Calculated properties

## (001)-oriented Nb3CN2 surface [No. 71], d_slab = 14.1 Å
r2SCAN meta-GGA results
nearest-neighbor distance averaged over all atoms: 2.138 Å
extent of the slab's atomic coordinates along the surface normal: 12.53 Å
smallest interatomic separation: 2.051 Å

## Cd4HgSe5 [R3m], (11-20) surface, 6.5 Å film
r2SCAN meta-GGA results
nearest-neighbor distance averaged over all atoms: 2.610 Å
extent of the slab's atomic coordinates along the surface normal: 4.773 Å
smallest interatomic separation: 2.586 Å

## CsSnBi [P63mc], (10-10) surface, 11.9 Å film
r2SCAN meta-GGA results
nearest-neighbor distance averaged over all atoms: 3.286 Å
extent of the slab's atomic coordinates along the surface normal: 11.35 Å
smallest interatomic separation: 2.922 Å

## (110)-oriented Ti5Zn4Al surface [No. 123], d_slab = 7.9 Å
DFT (PBEsol) results
nearest-neighbor distance averaged over all atoms: 2.704 Å
extent of the slab's atomic coordinates along the surface normal: 6.041 Å
smallest interatomic separation: 2.675 Å

## Sc4FeBi [C2/c], (001) surface, 5.2 Å film
r2SCAN meta-GGA results
nearest-neighbor distance averaged over all atoms: 2.506 Å
extent of the slab's atomic coordinates along the surface normal: 4.192 Å
smallest interatomic separation: 2.229 Å

## YSc4 [I4/m], (110) surface, 20.7 Å film
r2SCAN meta-GGA results
nearest-neighbor distance averaged over all atoms: 3.234 Å
extent of the slab's atomic coordinates along the surface normal: 19.73 Å
smallest interatomic separation: 3.121 Å

## (100)-oriented Mg3Ge2 surface [No. 96], d_slab = 8.0 Å
DFT (PBEsol) results
nearest-neighbor distance averaged over all atoms: 2.695 Å
extent of the slab's atomic coordinates along the surface normal: 7.677 Å
smallest interatomic separation: 2.587 Å

## (110)-oriented CrPt5 surface [No. 123], d_slab = 3.8 Å
DFT (PBEsol) results
nearest-neighbor distance averaged over all atoms: 2.550 Å
extent of the slab's atomic coordinates along the surface normal: 1.891 Å
smallest interatomic separation: 2.328 Å

## (001)-oriented ZrTiGe surface [No. 139], d_slab = 14.8 Å
r2SCAN meta-GGA results
nearest-neighbor distance averaged over all atoms: 2.731 Å
extent of the slab's atomic coordinates along the surface normal: 12.36 Å
smallest interatomic separation: 2.695 Å

## (110)-oriented Ga8Sn surface [No. 139], d_slab = 6.1 Å
r2SCAN meta-GGA results
nearest-neighbor distance averaged over all atoms: 2.847 Å
extent of the slab's atomic coordinates along the surface normal: 4.144 Å
smallest interatomic separation: 2.792 Å

## (010)-oriented Ga surface [No. 63], d_slab = 8.0 Å
r2SCAN meta-GGA results
nearest-neighbor distance averaged over all atoms: 2.728 Å
extent of the slab's atomic coordinates along the surface normal: 6.049 Å
smallest interatomic separation: 2.670 Å

## (11-20)-oriented Hf2TiNbN4 surface [No. 160], d_slab = 7.8 Å
r2SCAN meta-GGA results
nearest-neighbor distance averaged over all atoms: 2.077 Å
extent of the slab's atomic coordinates along the surface normal: 6.540 Å
smallest interatomic separation: 1.957 Å

## MgInVCl6 [P312], (11-20) surface, 12.6 Å film
r2SCAN meta-GGA results
nearest-neighbor distance averaged over all atoms: 2.417 Å
extent of the slab's atomic coordinates along the surface normal: 12.60 Å
smallest interatomic separation: 2.227 Å

## (10-10)-oriented Ba3FeSb2O6 surface [No. 164], d_slab = 10.0 Å
r2SCAN meta-GGA results
remark: not the ground state
nearest-neighbor distance averaged over all atoms: 2.149 Å
extent of the slab's atomic coordinates along the surface normal: 8.877 Å
smallest interatomic separation: 1.830 Å

## (11-20)-oriented CdCN2 surface [No. 166], d_slab = 8.8 Å
HSE06 hybrid DFT results
nearest-neighbor distance averaged over all atoms: 1.485 Å
extent of the slab's atomic coordinates along the surface normal: 7.107 Å
smallest interatomic separation: 1.220 Å

## (10-11)-oriented AlB2-type ScB2 surface [No. 191], d_slab = 4.3 Å
r2SCAN meta-GGA results
nearest-neighbor distance averaged over all atoms: 1.962 Å
extent of the slab's atomic coordinates along the surface normal: 2.413 Å
smallest interatomic separation: 1.734 Å